{"compound": "a single Ir adatom at a B step (with a triangular microfacet), with Al in every second site of its edge, of Ir(111)", "method": "GGA-PBEsol", "remark": "the same calculation in r2SCAN+rVV10 missed its lab check on barriers; the adatom is metastable, as it's lower once it enters or rearranges the surface; the added element's arrangement is assumed", "Ehrlich-Schwoebel barrier by a hop (descent saddle less terrace saddle) [eV]": 0.047, "barrier for descending the step by exchange, from its upper edge [eV]": 0.155, "Ehrlich-Schwoebel barrier by exchange (descent saddle less terrace saddle) [eV]": -0.649}